{"formula": "hexagonal MgMn₃Fe₃P₄", "sg": "P6̄m2", "xc": "r²SCAN with spin–orbit coupling", "MCA constant [MJ/m³]": 0.30, "MCA energy [meV per magnetic atom]": 0.042, "μ₀H_a [T]": 0.79, "dimensionless magnetic hardness (κ)": 0.64, "theoretical limit of the magnetic energy product (BH)_max [kJ/m³]": 181}
{"formula": "hexagonal ordered W₀.₇₅Mo₀.₂₅Te₀.₅Se₁.₅", "sg": "P6̄m2", "case": "mobile holes (h⁺)", "xc": "HSE06 with spin–orbit coupling", "maximum power factor divided by relaxation time at 300 K [×10¹⁰ W/(m K² s)]": 9.0, "maximum power factor divided by relaxation time at 600 K [×10¹⁰ W/(m K² s)]": 14, "maximum power factor divided by relaxation time at 900 K [×10¹⁰ W/(m K² s)]": 19}
{"formula": "rhombohedral Rb₄CdPu₃S₈", "sg": "R3̄m", "xc": "DFT-HSE06", "calculated E_gap [eV]": 0.5}
{"formula": "orthorhombic CrNi₅Pt₂", "sg": "Pbam", "xc": "DFT-r2SCAN", "μ_Pt [μB]": 0.23}
{"formula": "hexagonal ordered W₀.₂₅Mo₀.₇₅Se₀.₅S₁.₅", "sg": "P6̄m2", "xc": "r²SCAN+rVV10 and r²SCAN", "hole Fröhlich parameter αh": 0.017, "h⁺ polaron binding energy [meV]": 0.67, "polaron mass for holes [m₀]": 0.89}
{"formula": "trigonal SnAs₄Te₇", "sg": "P3̄m1", "case": "conduction-band electrons", "xc": "HSE06 with spin–orbit coupling", "Seebeck coefficient at 600 K and a carrier concentration of 1e+18 cm⁻³ [uV/K]": 16, "Seebeck coefficient at 600 K and a carrier concentration of 1e+20 cm⁻³ [uV/K]": -135, "Seebeck coefficient at 600 K and a carrier concentration of 1e+21 cm⁻³ [uV/K]": -86}
{"formula": "monoclinic Li₂Cu₂US₄", "sg": "C2/m", "xc": "r²SCAN shifted to the HSE06 gap", "589 nm absorption coefficient due to k-conserving transitions [per μm]": 10, "ideal solar conversion efficiency of a 0.5 micron thick PV cell without phonon-assisted absorption [%]": 24.5}
{"formula": "tetragonal AgCu₂MnS₄", "sg": "I4̄2m", "xc": "DFT-r2SCAN", "rms displacement of Ag along c at 298 K [Å]": 0.161, "rms displacement of Ag perpendicular to c at 298 K [Å]": 0.168, "rms displacement of Cu along c at 298 K [Å]": 0.162, "rms displacement of Cu perpendicular to c at 298 K [Å]": 0.129, "rms displacement of Mn along c at 298 K [Å]": 0.109, "rms displacement of Mn perpendicular to c at 298 K [Å]": 0.120}